Calculated properties

formula & space group & system & method & remark & result \\
\hline
Mo2Ti & Fmmm & (010) slab, t_film = 9.1 Å & PBE & - & calculated band gap 0.00 eV \\
LaO3Y & P3m1 & - & HSE06@PBE & - & calculated smallest direct gap 6.318 eV \\
B2 RuAl & Pm-3m & (110) surface, 10.5 Å film & PBEsol & - & mean distance to the nearest neighbour 2.568 Å; distance between the film's outermost nuclei 8.409 Å; shortest distance between two atoms 2.560 Å \\
MnFeB8 & P2/m & (110) surface, 10.0 Å film & r²SCAN & doubtful & density of states within about 0.2 eV of the Fermi level 0.203 states/eV per atom \\
C2Hf2N3Zr3 & Immm & (010) slab, t_film = 4.6 Å & PBE & doubtful: it includes the strain energy of another functional's geometry & surface energy 1.67 J/m2 \\
tetragonal HfO3Sr & I4/mcm & (100) slab, t_film = 11.6 Å & PBEsol & - & ionization energy 6.01 eV \\
HgMg2SeTe2 & Imm2 & (100) surface, 6.7 Å film & PBEsol+D3 & doubtful: it includes the strain energy of another functional's geometry & surface energy 0.51 J/m2 \\
HfZr & P-6m2 & - & PET-OMat-S (machine-learned potential) & - & volume 22.9 Å³/atom \\